Within CHGNet 0.3.0 (machine-learned potential), SmKO2 (R-3m) ([11-20] axis strained uniaxially by +1.5%) is found to have a total energy per atom referenced to zero strain of 1.696 meV atom⁻¹ and a σ (uniaxial, tension positive) of 1.984 GPa.